{"formula": "low-density amorphous InGaZnO4 (5.53 g/cm³)", "case": "O atom (bonded to 2 In and 1 Ga; 3.19 Å from the defect) at an O vacancy holding one H (charge +1; as H on metal; the missing O was bonded to 2 In, 1 Ga and 1 Zn; nearest metals Ga at 1.8 Å, In at 2.2 Å, In at 2.6 Å, Zn at 3.6 Å and Zn at 3.7 Å)", "xc": "LAK on r2SCAN geometries", "remark": "such values missed their lab check; a learned potential made the glass; includes a lasting rearrangement of the glass", "quadrupole coupling C_Q of ¹⁷O [MHz]": 3.16}
{"formula": "amorphous In-Ga-Zn oxide (In:Ga:Zn = 3:2:1)", "case": "O atom (bonded to 3 In and 1 Ga; 3.96 Å from the defect) at interstitial H (charge +1; as a hydroxyl; nearest metals In at 2.6 Å, Ga at 2.6 Å, In at 2.8 Å, In at 3.1 Å and In at 3.1 Å)", "xc": "r2SCAN", "remark": "such values missed their lab check; a learned potential made the glass; includes a lasting rearrangement of the glass", "quadrupole coupling C_Q of ¹⁷O [MHz]": 1.69, "field-gradient asymmetry η": 0.69}